formula  space group  case  functional  remark  result
gas-phase TS for protolytic formation of Ta(NH2)3Br2 from Ta(NH2)2Br3 and NH3 with release of HBr  -  reaction path with spin multiplicity 1  ωB97X-D3(BJ)  -  imaginary frequency magnitude 346 1/cm; Hirshfeld charge of the first reactant fragment -0.04 e
gaseous GeH(NMe2)2  -  name: bis(dimethylamido)hydridogermanium  binary-encounter-Bethe (BEB) theory on Hartree-Fock orbitals with an ωB97M-V threshold  this method missed its lab check  maximum of the total ionization cross section σ_ion(E) for electron collisions 19.2 Å²
the aqueous cleavage of the Ti-O bond of Ti(OH)3-OTi(OH)3 (a cluster model of TiO2) by acid hydrolysis with H3O⁺  -  no further explicit waters, etchant at 1 mol/L, hydrolysis  LC-ωPBE-D3(BJ)/SMD//B3LYP-D4  this method missed its lab check; includes the metal's uptake of water; the metal may hold too few waters; with so few waters the separated reactants lie too high, so the etchant seems too reactive; forms with a further bridge, which can be much lower, were left out  G(reactant complex) − G(separated reactants) at 25 °C -49.2 kJ/mol; ΔG(TS) relative to separated reactants (Ti–O bond breaking, H transfer, 25 °C) -1.1 kJ/mol; free energy of the product complex with respect to the isolated reactants at 25 °C -10.3 kJ/mol
α-cristobalite SiO2(101) slab bearing 4.9 single silanols (≡Si-OH) per square nanometer of surface  -  band of the O-H stretch of weakly hydrogen-bonded OH bonded to Si (the higher in wavenumber of 2 such; 2 modes per cell) at the reacting site before the step Zr-O-H* + HfCl4 → Zr-O-HfCl3* + HCl (earlier: ZrCl4 binds at O-H and loses Cl as HCl, then H2O replaces the grafted group's Cl with OH, releasing HCl (three times)), simulation cell of 1.6 nm²  DFT-PBEsol  not checked against measurements; rough, from few k-points  IR intensity per cell summed over both in-plane directions 680 km/mol
otherwise H-covered Ge(001)-2×1  -  reaction GeH3SiH3(g) → GeH3* + SiH3* (dissociative adsorption) at the two atoms of one dimer (bare Ge and bare Ge), 2.56 nm² cell  transition-state theory on HSE06-D3(BJ)//r2SCAN+rVV10  r2SCAN+rVV10 missed its lab check on barriers  log10 of the rate in s⁻¹ per unoccupied site for gas-phase reactant at 1 Torr crossing the barrier at 300 °C 2.6; log10 of the rate in s⁻¹ per unoccupied site for gas-phase reactant at 1 Torr crossing the barrier at 400 °C 2.4; log10 of the rate in s⁻¹ per unoccupied site for gas-phase reactant at 1 Torr crossing the barrier at 500 °C 2.3; lg(k/s⁻¹), adsorbed state → TS, at 300 °C 7.9; lg(k/s⁻¹), adsorbed state → TS, at 400 °C 8.6; lg(k/s⁻¹), adsorbed state → TS, at 500 °C 9.0
wurtzite gallium mononitride  -  pair made of Ga-site Mn and Be at an interstitial site, charge +1, spin 5/2, about Cs symmetry, nucleus: Mn with 4 N at 1.97 to 2.18 Å and 1 Be at 2.28 Å, part of the defect and with the most spin  r2SCAN on HSE06 geometries  transition-metal guests' couplings missed their lab check; the orbital term is left out, and may be large  ⁵⁵Mn isotropic hyperfine coupling constant -16.3 MHz; axial hyperfine constant b(⁵⁵Mn) (A∥ = A_iso + 2b) -1.96 MHz
aqueous reaction [WO3(OH)]⁻ + C2H6O2 → [WO2(C2H4O2)(OH)(H2O)]⁻  -  ligand, in any protonation state: ethylene glycol  r2SCAN-D4/SMD//B3LYP-D4 with 12 explicit outer waters  not checked against measurements, and ωB97M-V/SMD's mean absolute error on binding constants is 2.5 log units  log K at 25 °C 3.7
polar orthorhombic (Pca21) ZrO2 with In on 6.25% of the cation sites and compensating vacancies on 1.56% of the O sites  -  (111) film with εxx = εyy = -2% in the film plane, one Zr30In2O63 SQS supercell, all polar units switched together via the tetragonal phase  r2SCAN+rVV10  -  VTS per cation 33.63 Å³; computed band-gap energy (at the transition state) 3.74 eV
aminated monoclinic HfO2(001), with 3.8 bridging NH2 and 3.8 bridging OH per nm², then modified (added HF: 0.9 per nm²)  -  recoil ejection of Hf(NH3) from the surface, kick along the outward normal to the group Hf(NH3) as a whole, which has 5 Hf-O and 1 Hf-F bonds to the surface and whose Hf lies 2.72 Å below the highest atom, 1.06 nm² cell at 0 K, one trajectory after a recoil of 19.27 eV, the departing fragment being the kicked atoms with any ligands that hung on them, less any that have broken away  r2SCAN molecular dynamics  may be off, as the trajectory didn't conserve energy well  normal-component kinetic energy of the leaving fragment at 11.8 fs 17.52 eV; normal-component kinetic energy of the leaving fragment at 25.3 fs 14.35 eV; normal-component kinetic energy of the leaving fragment at 38.8 fs 11.27 eV; normal-component kinetic energy of the leaving fragment at 55.3 fs 7.99 eV; normal-component kinetic energy of the leaving fragment at 74.8 fs 5.25 eV; normal-component kinetic energy of the leaving fragment at 98.8 fs 3.24 eV
hexagonal elemental ruthenium  P6_3/mmc, No. 194  interstitial N paired with W substituting for Ru, separated by 3.63 Å, 2 host atoms adjacent to both, 6 Ru around N, 96-site supercell  DFT-r2SCAN  -  change in relaxation volume upon pair formation -0.1 Å³; largest displacement among the host lattice atoms 0.14 Å; net Bader charge of tungsten 0.88 e; minimum W-Ru distance 2.64 Å; distance of the tungsten atom from its nominal lattice position 0.02 Å; net Bader charge of nitrogen -1.09 e
hafnon (hafnium(IV) silicate)  -  pair made of Si-site B and Si-site P, charge -1, spin 1/2, about C1 symmetry, nucleus: B with 4 O at 1.50 to 1.51 Å, part of the defect, 3.79 Å from the atom with the most spin  DD-PBE0 on HSE06 geometries  this charge is never the stable one  ¹¹B Fermi contact term A_iso -0.05 MHz; A_dip(¹¹B) (A∥ = A_iso + 2A_dip) 0.30 MHz; CQ(¹¹B) -0.25 MHz; ∫(ρ↑ − ρ↓) dV over the atom's Voronoi cell 0.000 electrons
F-43m BAs containing 5.7×10²⁰ cm⁻³ of C_As defects (1.56% of As sites)  -  periodic dopants in the neutral charge state, lattice vectors of the r2SCAN-relaxed undoped host, spin-orbit effects omitted  LAK on r2SCAN geometries  not checked against measurements  hole Fermi energy Ev − EF of the undoped host at equal hole density in the rigid-band approximation 0.249 eV; density of states at EF with the host bands unperturbed and EF shifted to give the same hole concentration 3.6e+21 per eV per cm³
an O vacancy near the interface of amorphous ZrO2 on amorphous SiO2  -  2.0 Å into the amorphous ZrO2 from interface 2, at a site bonded to 3 Zr, Fermi level at the VBM of amorphous ZrO2, against O2 molecules  DFT-r2SCAN  one site in one model; not converged with the cell's size; not checked against measurements  E^f (q = +1) 2.24 eV
OH adsorbed on the Rh(111) surface with 1.3 preadsorbed Cp ligands per nm²  -  A = 1.57 nm²  rev-vdW-DF2  -  adsorbate net charge from Bader charge analysis -0.46 e; ΔWF on adsorption -0.03 eV; ω_max of the adsorbate (harmonic) 3543 1/cm
wurtzite zinc monoxide  -  pair made of O-site F and H at an interstitial site, overall spin moment 1 μB when the defect charge is +1, 0 μB when it is 0  HISS  one charge is never the lowest (negative U); the pair isn't bound at some charges; one vibration describes it poorly; such values missed their lab check  Huang–Rhys S of the final charge state +1 after a vertical transition at the geometry of charge state 0 53; accepting-mode phonon energy ħΩ for charge state +1, along the +1/0 configuration coordinate 26 meV; Huang–Rhys S of the final charge state 0 after a vertical transition at the geometry of charge state +1 68; accepting-mode phonon energy ħΩ for charge state 0, along the +1/0 configuration coordinate 22 meV
cubic wolfram  Im-3m, No. 229  argon atoms randomly occupying tungsten lattice sites, c = 6.0/100 per lattice site  DFT-PBEsol  -  DOS at EF 0.49 states/(eV atom)